Computed values

| Formula | Space group | System | Theory | Remark | Result |
|---|---|---|---|---|---|
| VTaNa₂Se₄ | P6̄m2 | I atom occupying a Se lattice site (3-fold site), 1 in 16 | DFT-r2SCAN | doubtful | net spin magnetic moment per cell 9.004 Bohr magnetons; max. atomic spin moment m_s 2.178 Bohr magnetons |
| NbLaSr₂N₄ | Pmn2₁ | neutral La interstitial, 32-atom cell | TASK | doubtful: the moment doesn't fit the electron count, so bands are partly filled on this k-mesh | net spin magnetic moment per cell 0.890 Bohr magnetons; max. atomic spin moment m_s 0.158 Bohr magnetons |
| chalcopyrite-type zinc silicon phosphide | - | Sb atom occupying a Zn lattice site, 1 in 10 | r²SCAN+rVV10 | doubtful | net spin magnetic moment per cell 0.407 Bohr magnetons; max. atomic spin moment m_s 0.048 Bohr magnetons |
| Cr₂Ba₃S₆ | R3̄c | As atom occupying a S lattice site, 1 in 24 | HLE16 | not the ground state | net spin magnetic moment per cell 25 Bohr magnetons; max. atomic spin moment m_s 3.774 Bohr magnetons |
| MgHfO3 | R-3 | neutral Hf vacancy, 40-atom cell | r²SCAN+D3(BJ) | - | net spin magnetic moment per cell 4 Bohr magnetons; max. atomic spin moment m_s 0.723 Bohr magnetons |
| B₆P₅As | Cm | neutral P vacancy (site 4 of 5), 24-atom cell | rev-vdW-DF2 | - | net spin magnetic moment per cell 0.999 Bohr magnetons; max. atomic spin moment m_s 0.304 Bohr magnetons |
| CoTlB₂O₆ | R3̄ | Mn atom occupying a Co lattice site, 1 in 4 | DFT-r2SCAN | doubtful: the cells may be in different spin or electronic states, so their differences needn't come from the stated change | net spin magnetic moment per cell 14 Bohr magnetons; max. atomic spin moment m_s 2.975 Bohr magnetons |
| Al₃NP₂ | P3m1 | neutral N vacancy (4-fold site), 36-atom cell | rSCAN | doubtful: the moment doesn't fit the electron count, so bands are partly filled on this k-mesh | net spin magnetic moment per cell 0.875 Bohr magnetons; max. atomic spin moment m_s 0.047 Bohr magnetons |
| uranium dialuminide (UAl₂) | Fd3̄m | Sr atom occupying a U lattice site, 1 in 8 | DFT-r2SCAN | doubtful | net spin magnetic moment per cell 22.74 Bohr magnetons |
| stannite-type InMn₂CuSe₄ | I4̄2m | Cr atom occupying a Mn lattice site, 1 in 8 | mBEEF | - | net spin magnetic moment per cell 1 Bohr magnetons; max. atomic spin moment m_s 4.375 Bohr magnetons |
| RbLiCrO4 | P31c | Cl substituting for O (5-fold site), 1 in 24 | DFT-r2SCAN | - | net spin magnetic moment per cell 1 Bohr magnetons; max. atomic spin moment m_s 0.805 Bohr magnetons |
| TiSn₂O₄ | P4₂/mbc | Fe atom occupying a Sn lattice site, 1 in 8 | DFT (LDA) | - | net spin magnetic moment per cell 4 Bohr magnetons; max. atomic spin moment m_s 3.441 Bohr magnetons |
| TiN₃Cl₃ | P1̄ | O atom occupying a Cl lattice site (site 3 of 3), 16.7% O | MGGAC | - | net spin magnetic moment per cell 0.999 Bohr magnetons; max. atomic spin moment m_s 0.400 Bohr magnetons |
| Cs2LiTlCl6 | Fm-3m | neutral Cs vacancy, 30-atom cell | DFT-r2SCAN | doubtful: the moment doesn't fit the electron count, so bands are partly filled on this k-mesh | net spin magnetic moment per cell 0.766 Bohr magnetons; max. atomic spin moment m_s 0.087 Bohr magnetons |
| In₂ScYN₄ | P4mm | Hg atom occupying an In lattice site (site 1 of 2), 1 in 8 | DFT-r2SCAN | doubtful: the moment doesn't fit the electron count, so bands are partly filled on this k-mesh | net spin magnetic moment per cell 0.875 Bohr magnetons; max. atomic spin moment m_s 0.169 Bohr magnetons |
| Fe₂Zn₁₃S₆Se₉ | P1 | far pair | r²SCAN+rVV10 | - | net spin magnetic moment per cell 8 Bohr magnetons; max. atomic spin moment m_s 3.385 Bohr magnetons |
| NbZr₂LaO₈ | C2 | neutral Zr vacancy (4-fold site), 24-atom cell | DFT-r2SCAN | - | net spin magnetic moment per cell 4 Bohr magnetons; max. atomic spin moment m_s 0.587 Bohr magnetons |
| Cd₆MgSe₃Te₄ | R3m | In atom occupying a Cd lattice site (site 5 of 6), 1 in 18 | DFT-PBEsol | doubtful: the moment doesn't fit the electron count, so bands are partly filled on this k-mesh | net spin magnetic moment per cell 0.556 Bohr magnetons; max. atomic spin moment m_s 0.112 Bohr magnetons |
| CrFe₂O₅ | C2/c | neutral Fe vacancy, 48-atom cell | DFT-HSE06 | doubtful: the cells may be in different spin or electronic states, so their differences needn't come from the stated change | net spin magnetic moment per cell 2 Bohr magnetons; max. atomic spin moment m_s 2.578 Bohr magnetons |
| ferric arsenate (FeAsO₄) | C2 | Mn atom occupying a Fe lattice site, 1 in 4 | PBEsol+SOC | - | net spin magnetic moment per cell 0.999 Bohr magnetons; max. atomic spin moment m_s 3.888 Bohr magnetons; max. abs. orbital moment on a single atom 0.033 Bohr magnetons |
| ZnBi2MnO6 | R3 | Hg substituting for Zn, 1 in 4 | r²SCAN+rVV10 | - | net spin magnetic moment per cell 12 Bohr magnetons; max. atomic spin moment m_s 2.604 Bohr magnetons |
| BiLuO₄ | C2/c | N atom occupying an O lattice site (3-fold site), 1 in 16 | DFT (LDA) | - | net spin magnetic moment per cell 1 Bohr magnetons; max. atomic spin moment m_s 0.535 Bohr magnetons |
| CrAsSe | Pca2₁ | neutral As interstitial, 24-atom cell | LDA+U | doubtful: the moment doesn't fit the electron count, so bands are partly filled on this k-mesh | net spin magnetic moment per cell 24.65 Bohr magnetons; max. atomic spin moment m_s 3.423 Bohr magnetons |
| MnBiS2Br | C2/m | neutral Mn vacancy (next to 4 Br and 2 S), 30-atom cell | DFT-r2SCAN | not the ground state | net spin magnetic moment per cell 23 Bohr magnetons; max. atomic spin moment m_s 4.426 Bohr magnetons |
| Ga₄CdO₇ | C2/c | neutral Ga vacancy (site 2 of 2), 24-atom cell | SCAN+rVV10 | - | net spin magnetic moment per cell 3 Bohr magnetons; max. atomic spin moment m_s 0.737 Bohr magnetons |
| antiperovskite SnCa₃O | - | P atom occupying a Sn lattice site, 1 in 8 | rev-vdW-DF2 | doubtful | net spin magnetic moment per cell 0.001 Bohr magnetons; max. atomic spin moment m_s 0.000 Bohr magnetons |
| Mo₂Y₂O₇ | Fd3̄m | W atom occupying a Mo lattice site, 1 in 8 | DFT-HSE06 | - | net spin magnetic moment per cell 16 Bohr magnetons; max. atomic spin moment m_s 1.670 Bohr magnetons |
| VCa₆O₈ | Fm3̄m | Cu atom occupying a Ca lattice site, 1 in 12 | DFT-PBEsol | - | net spin magnetic moment per cell 1 Bohr magnetons; max. atomic spin moment m_s 0.443 Bohr magnetons |
| Bi₂Se₃O₁₀ | C2/c | Mg atom occupying a Bi lattice site, 1 in 4 | r²SCAN+rVV10 | - | net spin magnetic moment per cell 1 Bohr magnetons; max. atomic spin moment m_s 0.179 Bohr magnetons |
| CdPb₃SeTe₃ | Pmmm | neutral Pb vacancy (site 2 of 2), 32-atom cell | DFT-r2SCAN | doubtful: the moment doesn't fit the electron count, so bands are partly filled on this k-mesh | net spin magnetic moment per cell 1.241 Bohr magnetons; max. atomic spin moment m_s 0.133 Bohr magnetons |
| VBa₃O₅ | I4/mcm | Sr atom occupying a Ba lattice site (10-fold site), 1 in 12 | DFT-r2SCAN | - | net spin magnetic moment per cell 4 Bohr magnetons; max. atomic spin moment m_s 0.738 Bohr magnetons |
| wolframite-type scandium tantalate | - | Lu atom occupying a Ta lattice site, 1 in 4 | r²SCAN+rVV10 | - | net spin magnetic moment per cell 2 Bohr magnetons; max. atomic spin moment m_s 0.609 Bohr magnetons |